DFT results

Task: estimate the WC result for SrAlGaGe2O8 (space group P3) (remark: doubtful: it includes the strain energy of another functional's geometry).
Answer: energy of mixing from SrAl2Ge2O8 and SrGa2Ge2O8 in the P-3 structure 2.742 meV/atom